DFT results

HSE run on amorphous O₇₁.₄₃Ta₂₈.₅₇, H-for-O substitution (H(O)), site mean, εF = ε_VBM, chemical potentials taken from the total energies of the H₂ and O₂ molecules (remark: this method failed its lab check; a learned potential made the glass) finished: formation energy (charge +1) = 0.71 eV, formation energy (charge 0) = 5.07 eV, formation energy (charge -1) = 9.56 eV